Calculated properties

Formula, Case, Theory, Remark, ⁷¹Ga quadrupole coupling C_Q (eQV_zz/h) [MHz], Asymmetry parameter η of the electric field gradient tensor
amorphous InGaZnO4 of low density (5.53 g/cm³), "Ga atom (bonded to 5 O at 1.89 to 1.95 Å), defect-free, quenched sample 7", r2SCAN meta-GGA, such values missed their lab check; a learned potential made the glass, 7.7, 0.62